First-principles data

crystal; system; functional; computed band gap [eV]
BaCu2Al; (10-10) thin film, thickness ≈ 7 Å, indices referred to the ordered cell, Ag substituted for the outermost Cu; HSE06 hybrid DFT; 0.0